Calculated properties

Calculations on InVNAs (P3m1) with PBEsol (remark: doubtful) yield a formation energy of -0.21 eV/atom.